## bare a-HfO₂, reaction Hf* + SiCl4(g) → [1 Si in Hf's place]* + HfCl4(g) at a top Hf atom (originally bonded to 5 O), lateral cell area of 1.19 nm²
rev-vdW-DF2//r2SCAN+rVV10 results
remark: not checked against measurements; one patch of a glass that a learned potential made
reaction energy of the conversion: -0.12 eV

## gas-phase ligand exchange WH2Cp2 + AlH3 → WH3Cp + AlH2Cp
ωB97M-V//ωB97X-D3(BJ) results
κ_Eckart (singlet path, highest TS, 100 °C): 1
κ_Eckart (singlet path, highest TS, 200 °C): 1
κ_Eckart (singlet path, highest TS, 300 °C): 1
κ_Eckart (singlet path, highest TS, 400 °C): 1

## aqueous reaction CH3C(O)OOH + H15FOSi10 (SMILES O[Si]1(F)[SiH]2[SiH2][SiH]3[SiH2][SiH]([SiH2]2)[SiH2][SiH]1[SiH2]3) → CH3COOH + H15FO2Si10 (SMILES O[Si]1(F)O[SiH]2[SiH2][SiH]3[SiH2][SiH]([SiH2]2)[SiH2][SiH]1[SiH2]3), 1 molar in pure water, molecules treated as undissociated, explicit solvent omitted
ωB97M-V/SMD//B3LYP-D4 results
remark: checked against only a few measurements
ΔG of reaction (25 °C): -520.3 kJ/mol
change in electronic energy on reaction: -526.9 kJ/mol

## Nb in No. 229, free-standing wire, 0.99 nm across and running along [111],, periodic cell of 12 atoms, current parallel to the wire, at 300 K
r²SCAN results
remark: not checked against measurements; the relaxation wasn't fully converged; magnetic here, unlike the bulk, perhaps spuriously; functionals differ widely on its moments
G_ball: 9.73 G₀
ballistic conductance per unit cross-sectional area: 0.987 ×10¹⁵ S/m²
ballistic conductance per area normalized to the bulk value: 0.534
bulk-normalized conductivity (CRTA, same τ as bulk): 0.412
percentage of ballistic conductance carried by majority-spin electrons: 43 %

## beta-Si₃N₄, Ag dopant on a Si site
HSE06 results
remark: less sure for a partly filled d or f shell; the host's gap may be too narrow
(1+/0) charge transition level above the VBM: 0.14 eV
(1+/0) charge transition level below the CBM: 5.62 eV
(0/1-) charge transition level above the VBM: 0.94 eV
(0/1-) charge transition level below the CBM: 4.83 eV
(1-/2-) charge transition level above the VBM: 1.88 eV
(1-/2-) charge transition level below the CBM: 3.89 eV

## tungsten (110) surface, bare before adsorption, with 3.5 × 10¹⁴ Cl atoms/cm² adsorbed, lateral cell area of 0.85 nm²
rev-vdW-DF2//r2SCAN+rVV10 results
remark: r2SCAN+rVV10 missed its lab check on level shifts
Φ: 4.60 eV
Δφ vs. the unmodified surface: -0.40 eV

## O-vacancy defect near the interface of an amorphous Al₂O₃ film on amorphous SiO₂, site in the amorphous SiO₂ film, 3.0 Å off interface 2, CN = 2 (Si)
TASK results
remark: one site in one model; a metastable level in HSE06; not converged with the cell's size; the same calculation in HSE06 missed its lab check
thermodynamic transition level ε(+2/+1) relative to the valence band maximum of amorphous Al₂O₃: 1.67 eV

## an isolated pair of neutral Fe and Ir atoms, lowest electronic state found, relative to the separate atoms
scalar-relativistic MP2 results
remark: not checked against measurements; lacks spin-orbit coupling, which matters here; far from CCSD(T), as second order isn't enough
interatomic potential at 1.3 Å: 24.76 eV
interatomic potential at 1.4 Å: 12.33 eV
interatomic potential at 1.5 Å: 5.403 eV

## 3C-SiC in No. 216, Ba dopant on a C site, charge state +4
r2SCAN + T-matrix results
remark: not checked against measurements; the defect's scattering is probably a little low; a weak resonance can come from the cell's size
frequency of resonant phonon scattering: 2.2 THz

## bare Ru(0001), reaction MoO2Cl2 → MoO2Cl2* (between the inhibitors) at a full inhibitor layer of butanethiol (bound by BuSH → C4H9S* + ½ H2; 5.7 per nm²), less one molecule per cell,, 1.57 nm² cell, gas at 10 Pa
transition-state theory on optB88-vdW//r2SCAN+rVV10 results
remark: not checked against measurements; from a constrained structure, not a true saddle; the adsorbed precursor is ionized, so this holds only at about one per cell; the top may be a constrained point on the way into the layer; with estimated vibrations
E_a(from adsorbed state, 400 °C) in the Arrhenius rate law: 0.56 eV
lg(k/s⁻¹) for the reaction starting from the adsorbed state, 400 °C: 8.0

## aqueous cleavage of the Si-Si bond of SiF-Si at a corner of a ten-atom cage cut from silicon and capped with H, as on a (111) face (a cluster model of silicon) by F⁻, extra explicit waters: 3, etchant: 1 M, mechanism: associative
B3LYP-D4/C-PCM results
remark: this method missed its lab check; rough, as its top isn't a saddle; B3LYP-D4 and ωB97M-V disagree, so the saddle may be misplaced
free energy difference at 25 °C between the two points that fix the ωB97M-V barrier (upper minus lower): 103.4 kJ/mol

## polar orthorhombic (Pca21) Hf0.5Zr0.5O2 with Ca on 3.12% of the cation sites and compensating vacancies on 1.56% of the O sites, (001) film at -1% biaxial strain, one quasi-random Zr16Hf15CaO63 cell, uniform polarization reversal with the polar and spacer layers swapping roles
r2SCAN+rVV10 results
transition-state volume per cation: 33.23 Å^3
calculated VBM–CBM gap (at the transition state): 4.30 eV